Computed values

With DFT-r2SCAN, we obtain for TiMnCoGe (110) (F-43m) (6.1 Å slab) (remark: doubtful) a largest on-site spin moment of 3.617 Bohr magnetons.

With r²SCAN+rVV10, we obtain for KIrF6 (R-3m) a largest on-site spin moment of 1.058 Bohr magnetons.

With DFT-r2SCAN, we obtain for Si substituting for O (next to 1 Mg and 2 Mo) in wolframite-type MgMoO4 (P2/c) (1 in 16) (remark: doubtful: two programs disagree under PBEsol) a largest on-site spin moment of 0.446 Bohr magnetons.

With DFT (LDA), we obtain for a 2D slab of tolbachite (copper(II) chloride) (1L) a largest on-site spin moment of 0.460 Bohr magnetons.

With DFT-HSE06, we obtain for a Se atom occupying a Ga lattice site in wolframite-type gallium tantalate (P2/c) (1/4 substitution) (remark: doubtful: differences from other cells or methods may come from unequal k-meshes, smearings or other settings) a largest on-site spin moment of 0.275 Bohr magnetons.

Calculations on BaOsTeO6 (P312) with MVS yield a largest on-site spin moment of 1.549 Bohr magnetons.

With DFT-r2SCAN, we obtain for a Br atom occupying a Te lattice site in Ca2TeCl2 (P-3m1) (1/6 substitution) a largest on-site spin moment of 0.046 Bohr magnetons.

Calculations on MgMn2F6 (0001) (R-3) (10.1 Å slab) with LDA+U yield a largest on-site spin moment of 4.558 Bohr magnetons.

With DFT-PBEsol, we obtain for CsCaMnCl6 (100) (C2) (10.4 Å slab) a largest on-site spin moment of 3.571 Bohr magnetons.

Calculations on copper molybdate-III (100) (P-1) (13.9 Å slab) with TM (remark: not the ground state) yield a largest on-site spin moment of 0.615 Bohr magnetons.

With DFT-PBEsol, we obtain for NiCu (001) (C2/m) (17.0 Å slab) a largest on-site spin moment of 0.340 Bohr magnetons.

With vdW-DF2, we obtain for SrCrF6 (11-20) (R-3m) (3.6 Å slab) a largest on-site spin moment of 1.829 Bohr magnetons.

With SOGGA, we obtain for an As atom occupying a S lattice site in K2Na2SSe (P4mm) (1/4 substitution) (remark: doubtful: differences from other cells or methods may come from unequal k-meshes, smearings or other settings) a largest on-site spin moment of 0.312 Bohr magnetons.

Calculations on Fe2P2O7 (C2/m) with DFT-r2SCAN yield a largest on-site spin moment of 3.692 Bohr magnetons.

With DFT-HSE06, we obtain for Mg2MnCl6 (C2/m) a largest on-site spin moment of 4.607 Bohr magnetons.

Calculations on the (100) surface of Ba2CoB2O6 (C2/m) (12.5 Å film) with DFT-PBEsol (remark: not the ground state) yield a largest on-site spin moment of 2.534 Bohr magnetons.